{"compound": "Ag2CdSiSe4", "space_group": "I-42m", "method": "GGA-PBEsol", "B0 [GPa]": 59}
{"compound": "Pd12InSn2", "space_group": "I4/m", "method": "PET-OMAD-S (machine-learned potential)", "B0 [GPa]": 173}